DFT results

When the gas-phase dissociative electron attachment e⁻ + Mo(CO)5(SMe2) → Mo(CO)5⁻ + Me2S is calculated with ωB97M-V//ωB97X-D3(BJ) (remark: not checked against measurements), the thermochemical threshold energy at 0 K is -0.44 eV.